Calculations on ordered WSe0.25S0.5Te1.25 (Cm) with r2SCAN+rVV10 yield a volumetric mass density of 8.913 g cm⁻³, an average nearest-neighbor distance of 2.550 Å, a length of lattice vector a of 28.54 Å, a b of 3.418 Å, a unit-cell parameter c of 5.906 Å and a cell angle beta (conventional cell) of 101.2 °.

Calculations on Cd4Hg2SeSTe4 (C222) with r2SCAN meta-GGA yield a volumetric mass density of 6.276 g cm⁻³, an average nearest-neighbor distance of 2.717 Å, a length of lattice vector a of 6.403 Å, a b of 19.00 Å, a unit-cell parameter c of 6.403 Å and an average nearest-neighbor distance around S (CN = 4) of 2.598 Å.

With r2SCAN meta-GGA, we obtain for InGaTeS5 (P1) a volumetric mass density of 3.535 g cm⁻³, an average nearest-neighbor distance of 2.307 Å, a b of 6.691 Å and an average nearest-neighbor distance around In (CN = 4) of 2.501 Å.

With DFT (PBEsol), we obtain for ordered Ba0.5Sr0.5Hf0.5Zr0.5O3 (F-43m) a volumetric mass density of 6.910 g cm⁻³, an average nearest-neighbor distance of 2.236 Å, a length of lattice vector a of 8.280 Å, an average nearest-neighbor distance around Ba (CN = 12) of 2.928 Å and an average nearest-neighbor distance around Sr (CN = 12) of 2.928 Å.

Calculations on Cd4Au4InSn3 (P-43m) with r2SCAN meta-GGA yield a volumetric mass density of 10.08 g cm⁻³, an average nearest-neighbor distance of 2.835 Å, a length of lattice vector a of 6.553 Å, an average nearest-neighbor distance around Sn (CN = 4) of 2.835 Å and an average nearest-neighbor distance around In (CN = 4) of 2.844 Å.

With r2SCAN meta-GGA, we obtain for Ba4SnS5 (I4/m) a volumetric mass density of 4.369 g cm⁻³, an average nearest-neighbor distance of 3.087 Å, a length of lattice vector a of 9.978 Å, a unit-cell parameter c of 6.324 Å and an average nearest-neighbor distance around Ba (CN = 6) of 3.177 Å.

With r2SCAN meta-GGA, we obtain for Ti4Ir2Ru (P-1) a volumetric mass density of 10.88 g cm⁻³, an average nearest-neighbor distance of 2.657 Å, a length of lattice vector a of 5.350 Å, a b of 6.909 Å, a unit-cell parameter c of 6.912 Å and an average nearest-neighbor distance around Ir (CN = 8) of 2.683 Å.

Calculations on Zn3Cd3Sn5GeAs12 (P1) with r2SCAN meta-GGA yield a volumetric mass density of 5.522 g cm⁻³, an average nearest-neighbor distance of 2.526 Å, a length of lattice vector a of 7.261 Å, a b of 7.262 Å, a unit-cell parameter c of 13.34 Å and an average nearest-neighbor distance around Ge (CN = 4) of 2.473 Å.

With DFT (PBEsol), we obtain for ordered NpAs0.75P0.25 (Im-3m) a volumetric mass density of 12.58 g cm⁻³, an average nearest-neighbor distance of 2.955 Å, a length of lattice vector a of 6.824 Å, an average nearest-neighbor distance around As (CN = 8) of 2.955 Å and an average nearest-neighbor distance around P (CN = 8) of 2.955 Å.

Calculations on Zr6RuInSi (P-6) with r2SCAN meta-GGA yield a volumetric mass density of 6.997 g cm⁻³, an average nearest-neighbor distance of 2.757 Å, a length of lattice vector a of 7.861 Å, a unit-cell parameter c of 3.509 Å, an average nearest-neighbor distance around Si (CN = 9) of 2.856 Å and an average nearest-neighbor distance around In (CN = 9) of 3.086 Å.

With r2SCAN meta-GGA, we obtain for CuInSeS (Cc) a volumetric mass density of 5.264 g cm⁻³, an average nearest-neighbor distance of 2.380 Å, a length of lattice vector a of 8.005 Å, a b of 8.008 Å, a unit-cell parameter c of 6.960 Å and a cell angle beta (conventional cell) of 125.1 °.

With rVV10, we obtain for HfZrSnS2Te3Se (Cm) a volumetric mass density of 5.806 g cm⁻³, an average nearest-neighbor distance of 2.702 Å, a length of lattice vector a of 14.71 Å, a b of 3.869 Å, a unit-cell parameter c of 9.462 Å and a cell angle beta (conventional cell) of 103.8 °.

With HSE06 hybrid DFT, we obtain for ordered Cd0.75Mg0.125Zn0.125S0.75Se0.25 (Fmm2) a volumetric mass density of 4.590 g cm⁻³, an average nearest-neighbor distance of 2.504 Å, a length of lattice vector a of 8.288 Å, a b of 8.288 Å, a unit-cell parameter c of 23.48 Å and an average nearest-neighbor distance around Zn (CN = 4) of 2.383 Å.

Calculations on CdYCu (P-62m) with r2SCAN meta-GGA yield a volumetric mass density of 7.089 g cm⁻³, an average nearest-neighbor distance of 2.816 Å, a length of lattice vector a of 7.420 Å, a unit-cell parameter c of 3.904 Å and an average nearest-neighbor distance around Cd (CN = 12) of 3.087 Å.

With r2SCAN meta-GGA, we obtain for Ru5Ni3 (C2/m) a volumetric mass density of 11.30 g cm⁻³, an average nearest-neighbor distance of 2.570 Å, a length of lattice vector a of 9.028 Å, a b of 5.210 Å, a unit-cell parameter c of 4.519 Å and a cell angle beta (conventional cell) of 109.6 °.

With DFT (PBEsol), we obtain for Co4Pd3Pt (Cm) a volumetric mass density of 12.20 g cm⁻³, an average nearest-neighbor distance of 2.456 Å, a length of lattice vector a of 5.274 Å, a b of 8.002 Å, a unit-cell parameter c of 5.013 Å and a cell angle beta (conventional cell) of 105.2 °.